DFT results

| crystal | space group | case | functional | remark | result |
|---|---|---|---|---|---|
| ordered Hf₀.₅Zr₀.₅O₂ | #7 | nearest-neighbor Oᵢ–Si(Hf) pair, long-range-ordered alloy | HSE06 hybrid DFT | some electrons of Si_Hf–O_i(-4) may be the host's own; Si_Hf–O_i(-4) may not be converged; some electrons of Si_Hf(-2) may be the host's own | binding energy (positive if they attract) (Si_Hf(-2) + O_i(-2) → Si_Hf–O_i(-4)) 0.30 eV |
| (0 0 1)-oriented Ba₆Bi₂Te₃O₁₈ surface | #71 | terminated by 2 O, with BiTeO₂ beneath | r2SCAN meta-GGA | - | filled surface states above valence top 0.24 eV; empty surface states below conduction bottom 0.34 eV; tensile surface stress averaged over directions 0.2 N/m |
| beta-BaCu₄S₃ | - | K(Ba) center | HSE06 hybrid DFT | The perfect crystal gains by a distortion that a defect or a carrier set off in another calculation, so it is probably unstable at 0 K, and these numbers are for the undistorted form | transition level above valence band (0/-1) 0.01 eV; transition level below conduction band (0/-1) 0.87 eV |
| (1 0 0)-oriented Ba₂ScInS₅ surface | #36 | Ba₂ScInS₅-terminated, with Ba₂ScInS₅ beneath, from the bulk band edges | HSE06 hybrid DFT | - | ionization energy 5.47 eV |
| Sr₂TiO(PO₄)₂ | #9 | Ho(Sr) center, position 4a, x/a = 0, y/b = 0.38, z/c = 0.5 | r²SCAN with HSE06 band edges | further charges may be stable | zero phonon line (hole capture at charge 0) 3.45 eV; relaxation energy (hole capture at charge 0) 0.94 eV; mean phonon energy (hole capture at charge 0) 89 meV; lower bound on the Huang Rhys factor (hole capture at charge 0) 10.5; classical barrier to nonradiative capture (hole capture at charge 0) 1.68 eV; emission peak if radiative (hole capture at charge 0) 2.51 eV |
| AsTeBr | #156 | - | r²SCAN+rVV10 | - | energy of formation -0.25 eV/atom |
| rhombohedral BiI₃ | - | Mg(Bi) center | r²SCAN+rVV10 with HSE06 band edges | further charges may be stable | transition level above valence band (0/-1) 0.74 eV; transition level below conduction band (0/-1) 2.34 eV |
| (1 0 0)-oriented Ba₂CoWO₆ surface | #225 | terminated by half a layer of Ba, with O beneath | r²SCAN+U | - | outer atoms move out from slab middle (Ba) -0.24 Å |
| SbO(PO₄) | #15 | (1 1 0) face, O-terminated, with P beneath | r2SCAN meta-GGA | - | outer atoms move out from slab middle (O) 0.04 Å |
| SrAg2BiF8 | P-1 | (012) surface, ending in F over F, F and F | r2SCAN meta-GGA | - | surface energy 0.28 J/m2 |
| (101̄2)-oriented BaCuAs surface | #194 | CuAs-terminated, with 2 Ba beneath | r²SCAN+rVV10 | - | tensile surface stress averaged over directions 0.3 N/m |
| MgB₉N | #166 | V(N) center | r²SCAN with HSE06 band edges | further charges may be stable | unpaired electrons (charge +1) 0.00; unpaired electrons (charge 0) 1 |
| CaB₂C₂ | #140 | neutral V(C) center, C-rich chemical potentials | r2SCAN meta-GGA | - | defect formation energy 2.67 eV |
| La2MgZnTe5 | Cmc21 | Al on Zn's site, in the growth that favours it most | r²SCAN+rVV10 with HSE06 band edges | further charges may be stable | formation energy with Fermi level in mid gap -0.16 eV |
| (0 1 0)-oriented Ta₂Ni₃S₈ surface | #55 | S-terminated, with Ni and S beneath, from the bulk band edges | r2SCAN meta-GGA | - | electron affinity 5.15 eV |
| zinc blende InP | #216 | nearest-neighbor C(P)–Be(In) pair | HSE06 hybrid DFT | Be_In–C_P(+3) has rearranged away from the named sites | binding energy (positive if they attract) (Be_In(-1) + C_P(-1) + 5 h⁺ → Be_In–C_P(+3)) 0.84 eV |
| YAB (YAl3(BO3)4) | R32 | Mg on Al's site | r²SCAN with HSE06 band edges | further charges may be stable | emission width at 300 K (electron capture at charge 0) 0.90 eV |
| diamond cubic Si | #227 | nearest-neighbor Nᵢ–Se(Si) pair | HSE06 hybrid DFT | - | binding energy (positive if they attract) (Fermi level at the valence band's top) 0.65 eV; binding energy (positive if they attract) (Fermi level at mid-gap) 1.69 eV; binding energy (positive if they attract) (Fermi level at the conduction band's bottom) 1.17 eV; binding energy (positive if they attract) (between neutral defects) 1.45 eV |
| C22H18CuN10O14S4 | P-1 | (10-1) surface, ending in 2 H (out of OH2) over S, C, O (out of OH2) and C, from the bulk band edges | HSE06 hybrid DFT | - | ionization energy 6.07 eV |
| Y2Si2O7 | P21/m | (103) surface, ending in Si (out of SiO2) over half a plane of Y2O3, 2 O (out of SiO2) and SiO2 | r2SCAN meta-GGA | - | surface energy 1.44 J/m2 |
| Mg₆ZrO₈ | #225 | Zr(Mg) center, Δμ at the growth limit of lowest defect ΔHf | r²SCAN with HSE06 band edges | The perfect crystal gains by a distortion that a defect or a carrier set off in another calculation, so it is probably unstable at 0 K, and these numbers are for the undistorted form | formation energy with Fermi level at valence band top (charge +2) -7.34 eV; formation energy with Fermi level at valence band top (charge +1) -2.83 eV; formation energy with Fermi level at valence band top (charge 0) 2.08 eV; formation energy with Fermi level at valence band top (charge -1) 7.50 eV; formation energy with Fermi level at valence band top (charge -2) 13.66 eV; formation energy with Fermi level at valence band top (charge -3) 20.86 eV |
| NaNpO₂(CO₃) | #31 | (0 1 0) face, NaO₂-terminated, with O beneath, from the bulk band edges | HSE06 hybrid DFT | - | electron affinity 1.49 eV |
| (0 0 1)-oriented LiTbO₂ surface | #62 | Li-terminated, with half a layer of O, O and Tb beneath | r2SCAN meta-GGA | 4f levels left out | filled surface states above valence top 0.49 eV; empty surface states below conduction bottom 1.12 eV; tensile surface stress averaged over directions 0.2 N/m |
| rutile SnO₂ | #136 | nearest-neighbor V(Sn)–V(O) pair | PBE0 | v_O–v_Sn can rearrange into a lower defect; v_Sn can rearrange into a lower defect | binding energy (positive if they attract) (v_O(+2) + v_Sn(-3) → v_O–v_Sn(-1)) 4.28 eV; binding energy (positive if they attract) (v_O(+1) + v_Sn(-3) → v_O–v_Sn(-2)) 4.76 eV |